Simulation summary

* Ti2FeIr2CuGa2 [P-4m2], P-4m2 ordering, 67% unlike pairs: PET-OMat-S (machine-learned potential) relative energy vs. the P-4m2 ordering with 100% heteroatomic pairs 35.05 meV per atom
* ZrTiFe2Ir2Ga2 [P-4m2], P-4m2 order with 67% unlike pairs: PET-OMat-S (machine-learned potential) relative energy vs. the P-4m2 ordering with 100% heteroatomic pairs 43.08 meV per atom
* Hf2Ir2Co2InGa [I-4]: DFT-r2SCAN (remark: doubtful: it includes the strain energy of another functional's geometry) relative energy vs. the P-4m2 ordering with 100% heteroatomic pairs 96.03 meV per atom